DFT results

PET-OMat-S+D3(BJ) (machine-learned potential) predicts that InSc<sub>2</sub>N<sub>3</sub> (space group I4/mmm, no. 139) has a G<sub>VRH</sub> of 126.4 GPa, a Young's modulus (Voigt–Reuss–Hill average) of 310.0 GPa, a ν<sub>VRH</sub> of 0.226, a longitudinal sound velocity v<sub>l</sub> (polycrystalline) of 7.837 km/s, a polycrystalline shear wave velocity of 4.662 km/s and a Debye temperature from elastic constants of 676.2 K.
SevenNet-l3i5 (machine-learned potential) gives Cd2Hg8S5Se5 (space group Cm) a G<sub>VRH</sub> of 13.33 GPa, a Young's modulus (Voigt–Reuss–Hill average) of 36.54 GPa and a ν<sub>VRH</sub> of 0.371.
PET-OMat-S (machine-learned potential) predicts that Zn<sub>3</sub>CuSr (space group Cmcm, no. 63) has a G<sub>VRH</sub> of 12.20 GPa, a Young's modulus (Voigt–Reuss–Hill average) of 33.80 GPa, a ν<sub>VRH</sub> of 0.386, a longitudinal sound velocity v<sub>l</sub> (polycrystalline) of 3.381 km/s, a polycrystalline shear wave velocity of 1.458 km/s and a Debye temperature from elastic constants of 180.4 K.
DFT-PBEsol predicts that Si3Ge2C3 (space group C2) has a G<sub>VRH</sub> of 117.8 GPa, a Young's modulus (Voigt–Reuss–Hill average) of 283.1 GPa, a ΔH<sub>mix</sub> relative to Si<sub>5</sub>C<sub>3</sub> (I-42m) and Ge<sub>5</sub>C<sub>3</sub> (I-42m) of 29.28 meV atom⁻¹, a ν<sub>VRH</sub> of 0.202, a Vickers hardness H<sub>V</sub> from an empirical formula of 17.79 GPa and a longitudinal sound velocity v<sub>l</sub> (polycrystalline) of 8.698 km/s.